Q: What does MACE-MPA-0 (machine-learned potential) give for trigonal Co3PdPt2 (P3m1)?
A: The lowest optical phonon at the zone centre (negative if imaginary) is 42.41 cm⁻¹.

Task: estimate the DFT-LDA result for tetragonal Ba2ZrTiO6 (P4/mmm).
Answer: lowest optical phonon at the zone centre (negative if imaginary) -249.7 cm⁻¹, mean electronic relative permittivity 5.690 and long-wavelength refractive index (mean over directions) 2.385

Task: estimate the PET-MAD-S 1.6 (machine-learned potential) result for Hf5SiN8 (I-4).
Answer: lowest optical phonon at the zone centre (negative if imaginary) -48.81 cm⁻¹

Q: What does r2SCAN meta-GGA give for a freestanding sheet of BSb (remark: doubtful)?
A: The lowest optical phonon at the zone centre (negative if imaginary) is 83.11 cm⁻¹.

Q: What does DFT (PBE) give for half-Heusler LuNiBi (F-43m) (-0.5% biaxial strain in the (001) plane)?
A: The lowest optical phonon at the zone centre (negative if imaginary) is 122.8 cm⁻¹.

Task: estimate the DFT (PBEsol) result for trigonal AlBNP (P3m1) (-3% isotropic strain within the (0001) plane).
Answer: lowest optical phonon at the zone centre (negative if imaginary) 179.7 cm⁻¹

Task: estimate the PBE+D3 result for orthorhombic CdZnSSe (Pmm2).
Answer: lowest optical phonon at the zone centre (negative if imaginary) 59.26 cm⁻¹

Task: estimate the DFT-LDA result for ScInN2 (R-3m).
Answer: lowest optical phonon at the zone centre (negative if imaginary) 137.5 cm⁻¹ and mean electronic relative permittivity 8.954